Simulation summary

Compound, Symmetry, System, Theory, Remark, Result
hafnium oxide, "Pca2₁, No. 29", "Sr_Hf–C_O complex, energetically preferred configuration in each charge state", HSE06 hybrid DFT, the supercell may bias an open shell's anisotropy; a charge isn't stable at this strain; not checked against measurements, transition level above the valence band top at a hydrostatic volume change of +1.5% (+1/0) 3.404 eV; transition level above the valence band top at +2% biaxial strain in the (001) plane (+1/0) 3.492 eV; transition level above the valence band top at +1% strain under uniaxial stress along [100] (+1/0) 3.445 eV
ordered Hf₀.₅Zr₀.₅O₂, "Pc, No. 7", "W_Hf–Sr_Hf complex, chemically ordered alloy, most stable configuration at every charge state", HSE06 hybrid DFT, the supercell may bias an open shell's anisotropy; it may have changed its form; not checked against measurements, transition level above the valence band top at a hydrostatic volume change of +1.5% (0/-1) 3.452 eV; transition level above the valence band top at +2% biaxial strain in the (001) plane (0/-1) 3.644 eV